Calculated properties

We ran HSE06 hybrid DFT on a vacancy of O in wurtzite ZnO (P63mc) (charge +1, spin 1/2, about C3v symmetry, nucleus: Zn with 4 O at 1.96 to 2.00 Å, 3.17 Å from the atom with the most spin, mean of 6 alike) (remark: this charge is never the stable one; the isotropic part lacks core polarization) and found that its isotropic ⁶⁷Zn hyperfine coupling a is 2.49 MHz and its axial ⁶⁷Zn hyperfine coupling b (A∥ = a + 2b) is 0.24 MHz. We ran HSE06 hybrid DFT on the silicon–oxygen complex (Si_Ga–O_i) in monoclinic InGaZnO4 (P2/m) (Ga and Zn ordered in rows, charge 0, spin 1/2, about C1 symmetry, nucleus: Zn with 5 O at 2.00 to 2.28 Å, 2.36 Å from the atom with the most spin) (remark: this charge is never the stable one; the isotropic part lacks core polarization) and found that its isotropic ⁶⁷Zn hyperfine coupling a is -9.52 MHz and its axial ⁶⁷Zn hyperfine coupling b (A∥ = a + 2b) is 1.56 MHz.